First-principles data

HSE06 predicts that monoclinic ZnTeO₄ in P2/c, #13 (remark: doubtful: two programs disagree under PBEsol) has a computed bandgap energy of 2.92 eV. HSE06 gives tetragonal intermetallic ScRh₂Pt in P4/mmm, #123 a V/N of 15.0 Å³ per atom. DD-r2SCANH gives Ba3In4O9 in R-3 (on the lattice of Ba3Sc4O9) a computed bandgap energy of 4.51 eV. LDA gives tetragonal intermetallic Ti₅MoAu₂ in P4̄m2, #115 a V/N of 15.5 Å³ per atom.